{"compound": "clean (100)-oriented tungsten surface", "system": "one impact of a neutral 15 eV He atom, incident along the normal, on a line that passes 1.87 Å from W at the top and 1.94 Å from W at the top, slab at 0 K", "method": "r2SCAN molecular dynamics", "remark": "one trajectory, not a mean", "kinetic energy of the remaining atoms at the end of the simulation (97 fs) [eV]": 0.66, "ΔPE at the last time step (97 fs) [eV]": 0.55, "heat carried away to the surrounding material via damping during the entire 97 fs simulation [eV]": 0.01}
{"compound": "indium zinc oxide (amorphous, 1 In per 5 Zn)", "system": "12 non-hydroxyl O atoms (those within 4 Å of the defect) at interstitial H (charge +1; as a hydroxyl; nearest metals Zn at 2.4 Å, Zn at 2.4 Å, Zn at 2.4 Å, Zn at 2.5 Å and Zn at 2.5 Å)", "method": "r²SCAN", "remark": "not checked against measurements; a learned potential made the glass; without the cell's charged background, about 0.2 eV higher per unit of positive charge", "average initial-state O 1s BE shift vs. the same atoms in the defect-free cell [eV]": 0.04}
{"compound": "CH2CH on a NiSi(010) surface terminated by both Ni and Si atoms (indexed with b < a < c)", "method": "RPBE//rev-vdW-DF2", "remark": "the same calculation in rev-vdW-DF2 missed its lab check", "formation energy relative to CH4(g) and H2(g) [eV]": 2.10}
{"compound": "splitting of chemisorbed SiCl3I into adsorbed SiCl3 and an iodine adatom on Si-terminated TaSi2(10-12)", "method": "rev-vdW-DF2", "remark": "not checked against measurements; the surface itself rearranges", "ΔE of reaction with adsorbates at infinite separation [eV]": -1.45}
{"compound": "V_O near the a-HfO2/1L-WS2 interface", "system": "6.1 Å into the amorphous HfO2 from interface 1, at a site bonded to 3 Hf", "method": "HISS", "remark": "one site in one model; one charge is only metastable; includes a wider rearrangement of the stack; not converged with the cell's size; a lower structure may be missing; the same calculation in HSE06 missed its lab check", "trap level Et(+2/+1) measured from EV of the WS2 monolayer [eV]": 2.95, "trap level Et(+2/0) measured from EV of the WS2 monolayer [eV]": 2.95}
{"compound": "tetragonal P42/nmc phase of ZrO2 with 12.5% Ge on cation sites, the dopants filling neighbouring cation planes one after another, planes normal to the polar phase's b axis", "system": "stress-free, Zr28Ge4O64 cell", "method": "GGA-PBEsol", "remark": "not checked against measurements", "shortest cell edge in the pseudocubic setting [Å]": 5.014, "intermediate-length cell edge in the pseudocubic setting [Å]": 5.084, "longest edge of the pseudocubic cell [Å]": 5.131}
{"compound": "bare monoclinic HfO2(001)", "system": "C atom (in C2H5O; bonded to 3 H and C) of reacted EtOH (split into C2H5O (on Hf) and H (on O)), coverage 0.95 per nm²", "method": "r2SCAN ΔSCF on r2SCAN+rVV10 geometries", "remark": "its lab check passed, but had no case like this; the surface is metastable, as it has a lower form; other products may be lower", "C 1s XPS peak position on a binding-energy scale zeroed at the adsorbate-free surface's vacuum level and calibrated with one measured line [eV]": 290.29}
{"compound": "WO3", "space_group": "P21/c", "system": "interstitial Na, in the growth that favours it most, with chemical potentials relative to the elements of -2.71 eV for Na", "method": "r2SCAN with HSE06 band edges", "remark": "a lower state may be missing; not checked against measurements", "formation energy at the VBM for charge state +1 [eV]": -2.63, "defect formation energy E^f for a mid-gap Fermi level [eV]": -1.07}
{"compound": "β-silicon nitride", "system": "silicon-on-nitrogen antisite paired with a nitrogen vacancy, on the N site with 3 Si neighbours at a mean 1.74 Å and the N site with 3 Si neighbours at a mean 1.74 Å, net spin 1 μB at charge -1 and 0 μB at charge -2", "method": "HISS", "remark": "one charge is never the lowest (negative U); such values missed their lab check", "emission FWHM at 0 K for electron capture in charge state -1 [eV]": 0.50, "emission bandwidth at 0 K for hole capture by a center of charge -2 [eV]": 0.54}
{"compound": "C interstitial at the asymmetric Σ23 (5 -14 3)/(-5 -13 6) grain boundary in bcc Mo (40.5° misorientation)", "system": "site ranked 34 of 82 from the most stable by a learned potential, 0.66 solute atoms per nm²", "method": "r2SCAN + Landauer transport", "remark": "this method missed its lab check on pure metals' clean boundaries", "ΔγGB (specific resistance change from the clean GB) [fΩ m²]": 0.062, "areal resistance [fΩ m²]": 0.990, "average electron reflection coefficient, incident from the (5 -14 3) grain [%]": 55.0, "average electron reflection coefficient, incident from the (-5 -13 6) grain [%]": 54.3, "areal Landauer conductance [×10¹⁵ S/m²]": 0.5523}
{"compound": "gaseous MnF3", "system": "name: manganese trifluoride", "method": "PBE0-D3(BJ)//ωB97X-D3(BJ)", "remark": "not checked against measurements; the double hybrid and the other functionals disagree", "vertical IP [eV]": 12.44}
{"compound": "P_S in free-standing monolayer 1T-PtS2", "method": "rev-vdW-DF2", "remark": "a lower bound, as the guest's own compounds aren't counted; not checked against measurements", "neutral-defect formation energy (platinum-rich, P from black phosphorus) [eV]": 0.57, "neutral-defect formation energy (sulfur-rich, P from black phosphorus) [eV]": 1.07}
{"compound": "isolated Ti⁰–Kr⁰ atom pair", "system": "lowest electronic state found, relative to the separate atoms", "method": "scalar-relativistic CCSD(T)", "remark": "not checked against measurements", "pair potential V(r) at r = 0.9 Å [eV]": 201.2, "pair potential V(r) at r = 1 Å [eV]": 131.7, "pair potential V(r) at r = 1.1 Å [eV]": 88.45, "pair potential V(r) at r = 1.2 Å [eV]": 60.49, "pair potential V(r) at r = 1.3 Å [eV]": 41.61, "pair potential V(r) at r = 1.4 Å [eV]": 28.94}
{"compound": "gas-phase reaction HfCp2(OiPr)2 → HfCp2(OH)(OiPr) + propene", "method": "ωB97M-V//PBE0-D3(BJ)", "remark": "not checked against measurements", "ΔH(298 K) of reaction [kJ/mol]": 72.0, "ΔrG (298 K, 1 bar) [kJ/mol]": 14, "ΔrG (500 K, 1 bar) [kJ/mol]": -27, "ΔrG (700 K, 1 bar) [kJ/mol]": -70}
{"compound": "orthorhombic ordered Hf0.5Zr0.5O2", "space_group": "Cmmm", "system": "magnesium dopant on a hafnium site", "method": "DD-RSH-CAM", "nearest-neighbour distance dNN of Mg (neighbour: O), charge +2 [Å]": 1.86, "displacement of Mg from the lattice site in charge state +2 [Å]": 0.51, "nearest-neighbour distance dNN of Mg (neighbour: O), charge +1 [Å]": 1.91, "displacement of Mg from the lattice site in charge state +1 [Å]": 0.42, "nearest-neighbour distance dNN of Mg (neighbour: O), charge -1 [Å]": 2.08, "displacement of Mg from the lattice site in charge state -1 [Å]": 0.10}
{"compound": "isolated Rh⁰–Pd⁰ atom pair", "system": "lowest electronic state found, relative to the separate atoms", "method": "scalar-relativistic r2SCAN", "remark": "not checked against measurements", "pair potential V(r) at r = 1.4 Å [eV]": 30.17, "pair potential V(r) at r = 1.5 Å [eV]": 18.11, "pair potential V(r) at r = 1.6 Å [eV]": 10.40, "pair potential V(r) at r = 1.8 Å [eV]": 2.251, "pair potential V(r) at r = 2 Å [eV]": -0.764, "pair potential V(r) at r = 2.2 Å [eV]": -1.608}
{"compound": "an isolated pair of neutral P and Ta atoms", "system": "lowest electronic state found, classical scattering by the repulsive part of the potential, P striking Ta at rest, by laboratory energy", "method": "scalar-relativistic r2SCAN", "remark": "not checked against measurements", "nuclear contribution to the stopping cross section at 117 eV [eV Å²]": 116, "nuclear contribution to the stopping cross section at 351 eV [eV Å²]": 215, "nuclear contribution to the stopping cross section at 1171 eV [eV Å²]": 374, "nuclear contribution to the stopping cross section at 3514 eV [eV Å²]": 575}
{"compound": "N on O's site in a stack of amorphous SiO2 between W(110) electrodes with 1.8 more O per nm²", "system": "9.2 Å from the electrode's outer plane at interface 1, in the amorphous SiO2, at a site bonded to 2 Si, 8.8×10¹³ per cm²", "method": "HSE", "remark": "one site in one model", "charge state of the defect when the electrode sets the Fermi level [e]": -1, "Bader electron transfer from the defect to the electrode": -0.43, "length of the shortest bond formed by the N atom, with Si [Å]": 1.61, "QTAIM atomic charge of N [e]": -2.32}
{"compound": "SiHCl* → SiH* + Cl* on Ru(0001)", "method": "r2SCAN+rVV10//rev-vdW-DF2", "remark": "not checked against measurements", "ΔE of reaction with adsorbates at infinite separation [eV]": -0.52}
{"compound": "isolated Ar⁰–Ga⁰ atom pair", "system": "lowest electronic state found, relative to the separate atoms", "method": "scalar-relativistic LDA", "remark": "not checked against measurements", "pair potential V(r) at r = 0.2 Å [eV]": 10419.0, "pair potential V(r) at r = 0.25 Å [eV]": 6405.6, "pair potential V(r) at r = 0.3 Å [eV]": 4125.5, "pair potential V(r) at r = 0.35 Å [eV]": 2792.7, "pair potential V(r) at r = 0.4 Å [eV]": 1980.1, "pair potential V(r) at r = 0.45 Å [eV]": 1455.0}
{"compound": "gas-phase dissociation GeMe2(iPr) → GeMe2 + iPr", "method": "B2GP-PLYP-D3(BJ)//ωB97X-D3(BJ)", "remark": "not checked against measurements; a structure keeps a stray imaginary mode", "bond dissociation energy at 0 K [eV]": 1.80}
{"compound": "amorphous InGaZnO4 with a low mass density of 5.53 g cm⁻³", "system": "O atom (bonded to 2 In and 1 Ga at 1.83 to 2.15 Å), defect-free, quenched sample 8", "method": "HSE06 on r2SCAN geometries", "remark": "such values missed their lab check; a learned potential made the glass", "¹⁷O quadrupolar coupling constant C_Q [MHz]": 4.66}
{"compound": "vapor-phase conversion of HfF4 and Al(CH3)2Cl into HfClF3 and Al(CH3)2F by exchange of ligands", "method": "PW6B95-D3(BJ)//ωB97X-D3(BJ)", "remark": "not checked against measurements", "molar reaction enthalpy ΔrH at T = 298 K [kJ/mol]": -2.8}
{"compound": "gas-phase reaction Ti(hmds)(OMe)3 → Ti(OMe)3 + hmds", "system": "hmds: bis(trimethylsilyl)amido", "method": "ωB97M-V//PBE0-D3(BJ)", "remark": "not checked against measurements; unsure, as CCSD(T) disagrees", "bond dissociation energy at 298 K (as an enthalpy) [kJ/mol]": 362.4, "ΔrG (298 K, 1 bar) [kJ/mol]": 286, "ΔrG (500 K, 1 bar) [kJ/mol]": 233, "ΔrG (700 K, 1 bar) [kJ/mol]": 180}
{"compound": "reaction Ru(C2H5)Cl3* + H* → RuCl3* + C2H6* on Al-terminated RuAl(100)", "method": "harmonic transition-state theory on RPBE//rev-vdW-DF2", "remark": "a bond is so stretched that an adsorbate may be little more than its pieces", "log10 of the reverse rate constant in s⁻¹ at 300 °C, per site at unit coverages": 5.9}
{"compound": "germanium-I", "system": "bismuth on a lattice site, charge +1, no free-carrier scattering, 1e20 defects/cm³", "method": "PBEsol (partly with r2SCAN force constants) + T-matrix and Boltzmann transport", "remark": "the same calculation in r2SCAN missed its lab check on dopants that give free carriers; the host's gap nearly or wholly closes in this functional", "⟨τph-def⁻¹⟩ at 0.5 THz (IFC perturbation only) [ns⁻¹]": 0.0053, "⟨τph-def⁻¹⟩ at 1 THz (IFC perturbation only) [ns⁻¹]": 0.11, "⟨τph-def⁻¹⟩ at 1.5 THz (IFC perturbation only) [ns⁻¹]": 2.4, "⟨τph-def⁻¹⟩ at 2 THz (IFC perturbation only) [ns⁻¹]": 32, "⟨τph-def⁻¹⟩ at 3 THz (IFC perturbation only) [ns⁻¹]": 21, "⟨τph-def⁻¹⟩ at 4 THz (IFC perturbation only) [ns⁻¹]": 0.61}
{"compound": "rutile TiO2 with 1 Ti replaced by Ga and 1 interstitial hydrogen in a supercell of 8 formula units", "system": "lowest arrangement found, stress-free, space group P1, the ideal rutile cell's axes a ≤ b", "method": "GGA-PBEsol", "remark": "not checked against measurements; undoped rutile TiO2 comes out much too soft; includes local shifts around the defects", "average polar displacement of Ti along a [Å]": 0.042, "mean polar displacement Δ_Ti along b [Å]": 0.018, "average Ti polar off-centering along c [Å]": 0.060}
{"compound": "gaseous CrO2Br", "system": "name: bromodioxochromium", "method": "binary-encounter-Bethe (BEB) theory on Hartree-Fock orbitals with an ωB97M-V threshold", "remark": "not checked against measurements; its ionization threshold is unsure; Hartree-Fock's electronic state may differ from DFT's", "σ_max (total electron-impact ionization) [Å²]": 8.69, "electron ionization (EI) cross-section peak energy [eV]": 83}
{"compound": "one Sn atom on free-standing pristine monolayer GaS", "method": "r2SCAN+rVV10", "remark": "not checked against measurements; assumes that the spin changes freely", "cross-layer diffusion barrier starting at the landing site [eV]": 1.97}
{"compound": "breakup of surface-bound Rh(CO) into surface-bound Rh and CO fragments on (111)-oriented rhodium predosed with oxygen to a surface density of 7.9 atoms/nm²", "system": "1.01 nm² cell", "method": "RPBE//rev-vdW-DF2", "remark": "the layer rearranges into a higher form than its reference, and a lower one may exist; the search may have missed a lower arrangement of the layer", "intrinsic activation energy of the surface step, from the adsorbed reactant [eV]": 0.93, "Ea of the reverse step, with the products adsorbed apart as the reference [eV]": 0.81, "ETS(covered) − ETS(clean), both relative to the gas phase [eV]": 1.49}
{"compound": "platinum-doped penta-PdSe2 monolayer, platinum on the palladium site, free-standing", "method": "r2SCAN+rVV10", "remark": "a lower bound, as the guest's own compounds aren't counted; not checked against measurements", "formation energy of the neutral defect under Se-rich conditions, with μ_Pt referenced to fcc Pt [eV]": -0.54, "formation energy of the neutral defect under Pd-rich conditions, with μ_Pt referenced to fcc Pt [eV]": -0.03}
{"compound": "gas-phase dissociative electron attachment e⁻ + SnMe3(NCO) → SnMe3⁻ + NCO", "method": "PBE0-D3(BJ)//ωB97X-D3(BJ)", "remark": "not checked against measurements", "thermodynamic energy threshold E_thr at 0 K [eV]": 2.66}